| crystal | case | functional | remark | decadic logarithm of the uptake rate ratio r(Ru(0001))/r(SiO2) at 150 °C | decadic logarithm of the uptake rate ratio r(Ru(0001))/r(SiO2) at 250 °C |
|---|---|---|---|---|---|
| clean (0001) surface of ruthenium in comparison with amorphous SiO2 bearing 4.1 OH per square nanometer | initial uptake of (2,4-dimethylpentadienyl)(ethylcyclopentadienyl)ruthenium after the inhibitor acetic acid (100 Pa; a layer with a one-molecule gap in each cell wherever it stays), under 10 Pa of precursor | transition-state theory on r2SCAN+rVV10 (no better than guessing on published processes) | this method missed its lab check on sticking probabilities; first steps on ideal surfaces, not a film's selectivity; one patch of a glass that a learned potential made; the slab has a lower form; this approach missed its lab check on selectivity; uptake on Ru(0001) is rough; uptake on SiO2 may be too low | -3.0 | -2.4 |